fluorinated cubic bixbyite Y2O3(111) with F density 9.3 nm⁻², etch step *YF3 + HF(g) → *YF3-F + H (on 1 O), where F is shared with Y (HF splitting its H-F bond), A_cell = 1.94 nm² / r2SCAN+rVV10 (remark: the surface has many forms, and lower ones may exist) / Y-F distance at the transition state (a bond that the reaction forms): 2.75 Å / fluorine–hydrogen separation in the transition state for the bond that breaks: 0.96 Å